Simulation summary

Zr4GeP2 (P21/m), neutral H interstitial, 28-atom cell, from the pure elements by DFT-PBEsol -> ΔE_f -0.95 eV